Simulation summary

* gas-phase reaction Mo((CH3)3CN)2(N(CH3)2)2 → MoH((CH3)3CN)2(N(CH3)2) + CH3NCH2: ωB97M(2)//PBE0-D3(BJ) (remark: the same calculation in ωB97M-V missed its lab check on main-group barriers) single-step activation enthalpy at 298 K 193.5 kJ mol⁻¹
* gas-phase reaction TiCp(OiPr)3 → TiCp(OH)(OiPr)2 + propene: PBE0-D3(BJ) (remark: not checked against measurements) single-step enthalpy barrier at 298 K 240.4 kJ mol⁻¹, ΔS‡ (298 K, 1 bar), one step -1 J/(mol K)
* gas-phase reaction SnF4 + H2O → SnF3(OH) + HF: CCSD(T)//PBE0-D3(BJ) (remark: not checked against measurements; the saddle lies below the separated products; the reactants first form a complex; the barrier from the reactants' complex may be much higher) single-step enthalpy barrier at 298 K from separated reactants -1.0 kJ mol⁻¹
* gas-phase reaction HCl + SiF(OSiH3)3 → HF + SiCl(OSiH3)3, second reactant: a molecular model of a fluoride; surface modeled: silica: CCSD(T)//ωB97X-D3(BJ) (remark: not checked against measurements) enthalpy barrier at 298 K with respect to the free reactants on the singlet potential energy surface 171.8 kJ mol⁻¹
* gas-phase reaction ZrEt(NMe2)3 → ZrH(NMe2)3 + C2H4: CCSD(T)//PBE0-D3(BJ) (remark: not checked against measurements) single-step enthalpy barrier at 298 K 135.8 kJ mol⁻¹
* gas-phase reaction Hf(MeCp)Et3 → Hf(MeCp)HEt2 + C2H4: r²SCAN-D4//ωB97M-V (remark: not checked against measurements; the saddle lies below the separated products) single-step enthalpy barrier at 298 K 103.6 kJ mol⁻¹
* gas-phase reaction AlH2(tBu) → AlH + isobutane: ωB97M(2)//PBE0-D3(BJ) (remark: not checked against measurements) single-step enthalpy barrier at 298 K 240.7 kJ mol⁻¹
* gas-phase reaction VO(OiPr)3 + H2O → VO(OH)(OiPr)2 + iPrOH: CCSD(T)//PBE0-D3(BJ) (remark: not checked against measurements; the barrier from the reactants' complex may be much higher) single-step enthalpy barrier at 298 K from separated reactants 48.6 kJ mol⁻¹
* the gas-phase reaction Ti(NEtMe)4 + H2O → Ti(NEtMe)3(OH) + HNEtMe: r²SCAN-D4//PBE0-D3(BJ) (remark: not checked against measurements; the barrier from the reactants' complex may be much higher) single-step enthalpy barrier at 298 K from separated reactants -4.7 kJ mol⁻¹
* gas-phase reaction GaCl2(OtBu) → GaCl2(OH) + Me2C=CH2: ωB97M(2)//PBE0-D3(BJ) (remark: not checked against measurements) single-step enthalpy barrier at 298 K 225.9 kJ mol⁻¹
* the gas-phase reaction TaF4(NHtBu) → TaF4(NH2) + Me2C=CH2: CCSD(T)//PBE0-D3(BJ) (remark: not checked against measurements) single-step enthalpy barrier at 298 K 239.4 kJ mol⁻¹
* gas-phase reaction AlCl2(NHEt) → AlCl2(NH2) + C2H4: PBE0-D3(BJ) (remark: not checked against measurements) single-step enthalpy barrier at 298 K 307.9 kJ mol⁻¹, ΔS‡ (298 K, 1 bar), one step 5 J/(mol K)